Simulation summary

Al2SbAs (P-4m2), Mo interstitial defect (Mo_i), chemically ordered alloy by HSE06 (remark: a lower state may be missing; a further charge may be stable; this method missed its lab check) → minimum stable charge state 0.00 e
cristobalite-like GeSe2 (I-42d), Cr on Ge's site by r2SCAN+rVV10 with HSE06 band edges (remark: a charge may not be stable; this method missed its lab check) → minimum stable charge state -3 e